Simulation summary

[anisotropic Eliashberg theory in PBEsol] cubic Zn3Al (Pm-3m): superconducting transition temperature from anisotropic Eliashberg theory = 0.8 K